formula; system; functional; remark; result
F_O in low-density a-InGaZnO4 (5.24 g/cm³); on a host O site, original nearest neighbours Zn (2.02 Å), Zn (2.04 Å), In (2.22 Å) and In (2.23 Å); HSE06 (relaxed in HSE06); "a learned potential made the glass; not checked against measurements; one site in one model"; (+/−) thermodynamic transition level below the conduction band edge -0.47 eV
hydroxylated α-cristobalite SiO2(101) (single silanols, 4.9 OH/nm²); "Hf atom (in C9H24HfN3O3; bonded to 3 N, and to 2 O of the surface) of the adsorbed product of the step O-Hf(NEtMe)3* + O3 → O-Hf(NEtMe)2(NMeCHMe-OOOH)* (earlier: Hf(NEtMe)4 binds at O-H and loses NEtMe as HNEtMe), surface coverage 0.61 nm⁻²"; r2SCAN ΔSCF on r2SCAN+rVV10 geometries; "its lab check passed, but had no case like this; its calibration, in a metal, may not carry over; the product may have lower forms; less sure for a transition metal in a compound"; Hf 4f7/2 binding energy (referenced to the vacuum level of the adsorbate-free surface, calibrated to one measured line) 20.97 eV